DFT results

Crystal & Symmetry & Case & Functional & Remark & Result \\
\hline
ordered Mg0.5Zn0.5Te & #156 & +3% isotropic strain within the (11-20) plane & PBEsol & - & energy relative to the unstrained cell 12.21 meV/atom; mean in-plane stress, positive in tension 2.154 GPa \\
GeSi2N4 & #6 & +2.4% isotropic strain within the (100) plane & PBE & doubtful & energy relative to the unstrained cell 15.91 meV/atom \\
In2AlPSb2 & #8 & +1.6% (001) biaxial strain, out-of-plane dimension fixed & PET-OMAD-S (machine-learned potential) & - & energy relative to the unstrained cell 5.208 meV/atom; mean in-plane stress, positive in tension 1.734 GPa \\
Sn2Ge5Si5 & P3m1 & +3% uniaxial strain along [11-20], other dimensions held & PBE & - & energy relative to the unstrained cell 8.228 meV/atom; uniaxial stress, positive in tension 3.512 GPa \\
W6MoN7 & #187 & +2% isotropic strain within the (11-20) plane & PBEsol & doubtful & energy relative to the unstrained cell 19.35 meV/atom \\
ordered InTe0.5Se0.25S0.25 & - & 2D sheet, uniaxial ε = -1.5% along the shortest lattice translation & PBE & - & energy relative to the unstrained cell 1.528 meV/atom; uniaxial stress, positive in tension -0.693 N/m \\
wurtzite BN & - & +1.5% isotropic strain within the (0001) plane & PBE+D3(BJ) & - & energy relative to the unstrained cell 8.094 meV/atom; mean in-plane stress, positive in tension 15.13 GPa \\
ScInAlGaO6 & R3 & -0.75% biaxial strain in the (0001) plane & PET-OMat-S+D3(BJ) (machine-learned potential) & - & energy relative to the unstrained cell 1.524 meV/atom; mean in-plane stress, positive in tension -3.058 GPa \\
CeCu3GaAl & #10 & +2.4% isotropic strain within the (010) plane & LDA & - & energy relative to the unstrained cell 11.17 meV/atom; mean in-plane stress, positive in tension 4.606 GPa \\
Ti8C5 & #166 & uniaxial [0001] strain of -1.5% & PET-OMAD-S (machine-learned potential) & - & energy relative to the unstrained cell 2.098 meV/atom; uniaxial stress, positive in tension -4.016 GPa \\
V2CN & P-3m1 & -1% uniaxial strain along [0001] & CHGNet 0.3.0 (machine-learned potential) & - & energy relative to the unstrained cell 1.218 meV/atom; uniaxial stress, positive in tension -4.206 GPa \\
Na2TiMoO6 & #146 & +1.5% isotropic strain within the (0001) plane & LDA & - & energy relative to the unstrained cell 4.367 meV/atom; mean in-plane stress, positive in tension 4.156 GPa \\
Sn2CSiO8 & #5 & +1% isotropic strain within the (100) plane & PBE & - & energy relative to the unstrained cell 0.179 meV/atom; mean in-plane stress, positive in tension 0.436 GPa \\
CoPtNi2Si4 & #6 & uniaxial [100] strain of +1.6% & SevenNet-0 (machine-learned potential) & - & energy relative to the unstrained cell 0.876 meV/atom; uniaxial stress, positive in tension 1.313 GPa \\
KCrSe2 & #166 & +1.5% isotropic strain within the (0001) plane & MACE-MPA-0 (machine-learned potential) & - & energy relative to the unstrained cell 3.187 meV/atom; mean in-plane stress, positive in tension 1.396 GPa \\
ordered Ta0.5Nb1.5AsBi & #8 & -4.5% (010) biaxial strain, out-of-plane dimension fixed & PBEsol & - & energy relative to the unstrained cell 87.92 meV/atom; mean in-plane stress, positive in tension -17.61 GPa \\
MgPb & #51 & uniaxial [010] strain of +2% & EAM (force field) & doubtful: it relaxed to a cell whose proportions differ from the given one's by over 8% & energy relative to the unstrained cell 1.003 meV/atom; uniaxial stress, positive in tension 0.598 GPa \\
Ti2ZrNbGe2Si6 & C222 & +0.8% biaxial strain in the (010) plane & PW91 & doubtful: it includes the strain energy of another functional's geometry & energy relative to the unstrained cell -4.579 meV/atom \\
WMoS4 & - & sheet, +3% biaxial strain in its plane & SevenNet-l3i5 (machine-learned potential) & - & energy relative to the unstrained cell 25.68 meV/atom; mean in-plane stress, positive in tension 4.409 N/m \\
HfBiCl & - & sheet, +3% biaxial strain in its plane & PET-OMat-S (machine-learned potential) & - & energy relative to the unstrained cell 14.48 meV/atom; mean in-plane stress, positive in tension 1.968 N/m \\
SnPtSe4 & - & 2D sheet, +1.5% in-plane biaxial strain & PET-MAD-S 1.6 (machine-learned potential) & - & energy relative to the unstrained cell 4.989 meV/atom; mean in-plane stress, positive in tension 1.248 N/m \\
ordered Sn0.75Si0.25O2 & #148 & +1.6% isotropic strain within the (0001) plane & MACE-MPA-0 (machine-learned potential) & - & energy relative to the unstrained cell 8.259 meV/atom; mean in-plane stress, positive in tension 7.702 GPa \\
C & #227 & +1% isotropic strain within the (001) plane & GFN1-xTB (tight binding) & - & energy relative to the unstrained cell 4.089 meV/atom; mean in-plane stress, positive in tension 11.61 GPa \\
In4S3Se3 & P2/m & -3% biaxial strain in the (001) plane & r²SCAN+D3(BJ) & - & energy relative to the unstrained cell 19.91 meV/atom; mean in-plane stress, positive in tension -4.547 GPa \\